DFT results

Crystal; Space group; Theory; Remark; Energy of mixing from In3GaPAs3 and Al3GaPAs3 in the Pm structure [meV/atom]
Al3In3Ga2P2As6; Pm; HSE06 hybrid DFT; doubtful: it includes the strain energy of another functional's geometry; 8.181